Boltzmann equation in r2SCAN predicts that ThSiO4 (I41/amd) (temperature: 600) has an average κ_L (r2SCAN, 600 K) of 7.5 W/m-K, a κ_lat along the lowest-conductivity axis (T = 600 K, BTE, r²SCAN) of 6.86 W/m-K, a lattice thermal conductivity anisotropy ratio κ_max/κ_min at 600 K (BTE, r2SCAN) of 1.26, an average phonon linewidth-to-frequency ratio at 600 K from the Boltzmann transport equation with r2SCAN of 2.0 % and a wave-like tunneling fraction of the lattice thermal conductivity at 600 K from the Boltzmann transport equation with r2SCAN of 6 %.

Boltzmann equation in r2SCAN predicts that hexagonal YNb₃O₆ (P6̄2m) (temperature: 600) has an average κ_L (r2SCAN, 600 K) of 14.5 W/m-K.

Boltzmann equation in r2SCAN predicts that rutile-type ZrO₂ (temperature: 600) has an average κ_L (r2SCAN, 600 K) of 8.6 W/m-K.

Boltzmann equation in r2SCAN gives brannerite-type MgV2O6 (C2/m) (temperature: 600) an average κ_L (r2SCAN, 600 K) of 3.2 W/m-K, a κ_lat along the lowest-conductivity axis (T = 600 K, BTE, r²SCAN) of 2.21 W/m-K, a lattice thermal conductivity anisotropy ratio κ_max/κ_min at 600 K (BTE, r2SCAN) of 2.02, an average phonon linewidth-to-frequency ratio at 600 K from the Boltzmann transport equation with r2SCAN of 7.3 % and a wave-like tunneling fraction of the lattice thermal conductivity at 600 K from the Boltzmann transport equation with r2SCAN of 25 %.